First-principles data

PBE+D3(BJ) gives NaLi$_{5}$CdCl$_{8}$ in Immm (remark: doubtful: it includes the strain energy of another functional's geometry) an E$_{mix}$ (ref. Na$_{6}$CdCl$_{8}$ and Li$_{6}$CdCl$_{8}$, both Fm-3m) of 9.158 meV per atom.